With r2SCAN, we obtain for an O atom (bonded to 1 In and 2 Zn; 3.51 Å from the defect) at an O vacancy (charge +2; the missing O was bonded to 1 Ga and 3 Zn; nearest metals Ga at 2.3 Å, Zn at 2.6 Å, Zn at 3.1 Å, Zn at 3.5 Å and Ga at 3.6 Å) in low-density a-InGaZnO4 (ρ = 5.53 g/cm³) (remark: such values missed their lab check; a learned potential made the glass) a quadrupole coupling C_Q of ¹⁷O of 3.68 MHz and a field-gradient asymmetry η of 0.48.